Computed values

r2SCAN molecular dynamics predicts that one impact of a neutral 5 eV Cl atom on Si(100)-2×1 fully covered by F-Si-Si-F dimers (incident along the normal, on a line that passes 1.31 Å from Si 2.5 Å below the top and 0.63 Å from Si 3.9 Å below the top, slab at 0 K, depths below the host's highest atom, negative above it) (remark: one trajectory, not a mean) has a projectile–nearest-atom separation at 1.3 fs of 3.24 Å, a projectile–nearest-atom separation at 13.2 fs of 2.79 Å, a projectile–nearest-atom separation at 25.3 fs of 2.43 Å, a projectile–nearest-atom separation at 37.6 fs of 2.25 Å, a projectile–nearest-atom separation at 50.1 fs of 2.36 Å and a projectile–nearest-atom separation at 62.2 fs of 2.71 Å.

LAK on r2SCAN geometries predicts that an O atom (bonded to 1 In and 3 Zn at 1.97 to 2.07 Å) in amorphous indium zinc oxide with an atomic In:Zn ratio of 1:2 (sample 1, generated by quenching, no defect introduced) (remark: such values missed their lab check; a learned potential made the glass; the sign means little, as η is near 1) has a ¹⁷O NMR quadrupolar coupling parameter C_Q of 2.42 MHz.